Computed values

Calculations on the reaction N-H* + HfCl4 → N-HfCl3* + HCl at a full inhibitor layer of butanethiol (bound by BuSH + NH2* → C4H9S* + NH3; 3.8 per nm²), less one molecule per cell, on aminated monoclinic HfO2(001), with 3.8 bridging NH2 and 3.8 bridging OH per nm² (1.06 nm² cell) with ωB97M-V//r2SCAN+rVV10 (remark: not checked against measurements; the slab has a lower form) yield an overall energy change of reaction from isolated reactants to isolated products of -0.35 eV.
With RPBE//r2SCAN+rVV10, we obtain for the reaction F* + HfCp(NMe2)3 → NMe2* + Hf(C5H5)F(NMe2)2 (HfCp(NMe2)3 = (cyclopentadienyl)tris(dimethylamido)hafnium) on TiN(111) fully covered by F atoms sitting where the next N layer would be (simulation cell cross-section 0.93 nm²) (remark: not checked against measurements) a reaction energy with the products still adsorbed, referenced to the separated reactants of 1.54 eV, an overall energy change of reaction from isolated reactants to isolated products of 1.00 eV and an energy required to desorb the gaseous product of -0.54 eV.